First-principles data

With r2SCAN, we obtain for a Zn atom (bonded to 4 O; 3.71 Å from the defect) at interstitial H (charge -1; as a hydroxyl; nearest metals Ga at 2.2 Å, Zn at 2.3 Å, Ga at 2.7 Å, Ga at 2.7 Å and In at 3.0 Å) in amorphous form of InGaZnO<sub>4</sub> (remark: not checked against measurements; a learned potential made the glass; metals trap two of the electrons, and in HSE06 such forms are almost never as stable as charge +1; without the cell's charged background, about 0.2 eV higher per unit of positive charge; with the core hole its sign may differ) an initial-state Zn 1s binding-energy shift (relative to its element's mean in the defect-free film) of 0.21 eV and an initial-state Zn 1s binding-energy shift (relative to the same atom without the defect) of 0.02 eV.